DFT results

mBJ run on CsCdAs3O6 [R3] finished: m_e* = 1.01 m_e
DFT-PBE run on Zn5Mg3O8 [#6], biaxial ε_∥ = +1%, (001) plane finished: ΔE vs. the undeformed cell = 1.069 meV per atom, average in-plane stress (tensile positive) = 1.430 GPa